First-principles data

CdAs (Pbca)
functional: r²SCAN
heat of formation: -0.16 eV/atom

CrCaF5 (Immm)
functional: r²SCAN+U shifted to the HSE06 gap
direct absorption onset at α = 1 μm⁻¹: 6.86 eV
calculated offset of the absorption onset above the band gap: 1.56 eV
direct absorption onset at α = 10 μm⁻¹: 6.92 eV
α at 589 nm (direct transitions only): 0.00 per μm
η_max of an ideal 0.5 μm thick solar cell (direct transitions only): 0.0 %

Sn2NpTl3Te6 (C2/m)
functional: r²SCAN+rVV10
Te 5p-band center vs. EF (occupied states): -2.09 eV

SnCrCsS4 (Pm)
functional: r²SCAN+rVV10
principal EFG component Vzz at the Cs site: -14.6 ×10²¹ V/m²
EFG asymmetry (Cs): 0.45
magnitude of the Cs quadrupole coupling constant: 1.21 MHz
highest NQR transition frequency for Cs: 0.254 MHz
principal EFG component Vzz at the Cr site: 0.54 ×10²¹ V/m²
EFG asymmetry (Cr): 0.38